{"compound": "interstitial O atom in the vicinity of the a-SiO₂/a-InGaZnO₄ interface", "system": "1.7 Å into the amorphous InGaZnO4 from interface 2, bonded to 1 O at charge +2, bonded to 1 Ga + 1 In + 1 Zn at charge -2", "method": "HSE06", "remark": "one site in one model; the glass itself may hold the carrier; not converged with the cell's size; this method missed its lab check; includes rebonding", "mass-weighted displacement ΔQ between the charge states (0/-2) [amu^½ Å]": 23.4}
{"compound": "alpha-Al₂O₃", "space_group": "R3̄c, #167", "system": "Hᵢ defect, M_tot = 1 μ_B at q = 0, M_tot = 0 μ_B at q = -1", "method": "HISS", "remark": "one charge is never the lowest (negative U)", "mass-weighted displacement ΔQ between the charge states (0/-1) [amu^½ Å]": 2.64, "largest displacement of an atom between the charge states (0/-1) [Å]": 0.30}
{"compound": "wurtzite AlN", "space_group": "P63mc", "system": "interstitial C, net spin 1 μB at charge -1 and 0 μB at charge -2, in a metastable form at charge -2", "method": "DD-r2SCAN", "mass-weighted displacement ΔQ between the charge states (-1/-2) [amu^½ Å]": 2.21, "largest displacement of an atom between the charge states (-1/-2) [Å]": 0.29}
{"compound": "monoclinic HfO₂", "system": "Irᵢ defect, spin-polarized, total moment 1 μB at charge state 0 and 0 μB at charge state -1, not the lowest-energy structure but a metastable one at charge state 0", "method": "DD-r2SCAN", "remark": "one charge is never the lowest (negative U)", "mass-weighted displacement ΔQ between the charge states (0/-1) [amu^½ Å]": 2.86, "largest displacement of an atom between the charge states (0/-1) [Å]": 0.16}
{"compound": "an O vacancy near the interface of SiO2 on 4H-SiC(11-20)", "system": "3.0 Å into the amorphous SiO2 from interface 2, at a site bonded to 2 Si", "method": "HSE06", "remark": "one site in one model; a metastable level; this method missed its lab check; includes rebonding", "mass-weighted displacement ΔQ between the charge states (+2/+1) [amu^½ Å]": 8.5}
{"compound": "4H-SiC", "system": "Hg_Si defect, at the h site of Si, total magnetic moment 2 μ_B for q = 0 and 1 μ_B for q = -1", "method": "HISS", "mass-weighted displacement ΔQ between the charge states (0/-1) [amu^½ Å]": 1.38, "largest displacement of an atom between the charge states (0/-1) [Å]": 0.08}
{"compound": "zinc-blende SiGe", "space_group": "F-43m", "system": "vacancy of Si, an ordered alloy, net spin 2 μB at charge -2 and 1 μB at charge -3", "method": "HISS", "remark": "the spin is unsure; one charge would lose its carrier to a band", "mass-weighted displacement ΔQ between the charge states (-2/-3) [amu^½ Å]": 3.54, "largest displacement of an atom between the charge states (-2/-3) [Å]": 0.22}
{"compound": "ZnO", "system": "Nᵢ defect, spin-polarized, total moment 1 μB at charge state +2 and 2 μB at charge state +1, not the lowest-energy structure but a metastable one at charge state +2", "method": "DD-r2SCAN", "remark": "one charge is never the lowest (negative U)", "mass-weighted displacement ΔQ between the charge states (+2/+1) [amu^½ Å]": 4.07, "largest displacement of an atom between the charge states (+2/+1) [Å]": 0.30}
{"compound": "beta-Si₃N₄", "system": "Re_Si defect, M_tot = 1 μ_B at q = +2, M_tot = 2 μ_B at q = +1", "method": "r2SCAN", "mass-weighted displacement ΔQ between the charge states (+2/+1) [amu^½ Å]": 1.93, "largest displacement of an atom between the charge states (+2/+1) [Å]": 0.12}
{"compound": "wurtzite GaN", "space_group": "P63mc", "system": "As on N's site next to a vacancy of Ga, net spin 1 μB at charge 0 and 0 μB at charge -1", "method": "HISS", "remark": "the same atoms are lower as another defect; it has rearranged away from the named sites; one charge is never the lowest (negative U)", "mass-weighted displacement ΔQ between the charge states (0/-1) [amu^½ Å]": 11.57, "largest displacement of an atom between the charge states (0/-1) [Å]": 1.06}
{"compound": "oxygen vacancy near the Al₂O₃/Al₀.₂₅Ga₀.₇₅N(0001) interface", "system": "Al₂O₃/Al₀.₂₅Ga₀.₇₅N interface #2 (N-polar, (0001̄)), 3.9 Å on the amorphous Al₂O₃ side, bonded to 4 Al", "method": "HSE06", "remark": "one site in one model; one charge is only metastable; the glass itself may hold the carrier; a lower structure may be missing; this method missed its lab check; includes rebonding", "mass-weighted displacement ΔQ between the charge states (+2/0) [amu^½ Å]": 10.5}
{"compound": "O vacancy near the interface of an amorphous HfO₂ layer on a WSe₂ monolayer", "system": "interface 2, depth 4.2 Å into a-HfO₂, 3 hafnium neighbors", "method": "HSE06+D3(BJ)", "remark": "one site in one model; a nearby site is lower; a lower state of another sort isn't counted; not converged with the cell's size; a lower structure may be missing; this method missed its lab check; includes rebonding", "mass-weighted displacement ΔQ between the charge states (+2/0) [amu^½ Å]": 23.7}
{"compound": "monoclinic InGaZnO₄", "space_group": "P2/m, #10", "system": "V_Zn defect, ordered cations, spin moment of 0 μB in the 0 charge state and 1 μB in the -1 charge state, with the 0 state in a metastable geometry", "method": "HSE06", "remark": "one charge is never the lowest (negative U); may be a broken-symmetry spin state", "mass-weighted displacement ΔQ between the charge states (0/-1) [amu^½ Å]": 3.02, "largest displacement of an atom between the charge states (0/-1) [Å]": 0.20}
{"compound": "Si", "system": "Se_Si-V_Si pair, M_tot = 1 μ_B at q = +1, M_tot = 2 μ_B at q = 0", "method": "r2SCAN", "remark": "the spin is unsure", "mass-weighted displacement ΔQ between the charge states (+1/0) [amu^½ Å]": 3.10, "largest displacement of an atom between the charge states (+1/0) [Å]": 0.25}
{"compound": "alpha-quartz SiO₂", "system": "Zn_Si defect, M_tot = 2 μ_B at q = +2, M_tot = 1 μ_B at q = +1", "method": "HSE06", "remark": "it has rearranged away from the named sites; the same atoms are lower as another defect; the spin is unsure", "mass-weighted displacement ΔQ between the charge states (+2/+1) [amu^½ Å]": 4.40, "largest displacement of an atom between the charge states (+2/+1) [Å]": 0.39}
{"compound": "O vacancy near the amorphous Al₂O₃/amorphous InGaZn₄O₇ interface", "system": "distance to interface 1 = 6.4 Å, in a-InGaZn₄O₇, nearest neighbors 1 × Ga, 1 × In, 2 × Zn", "method": "HSE06", "remark": "one site in one model; the glass itself may hold the carrier; not converged with the cell's size; a lower structure may be missing; this method missed its lab check; includes rebonding", "mass-weighted displacement ΔQ between the charge states (+2/0) [amu^½ Å]": 18.4}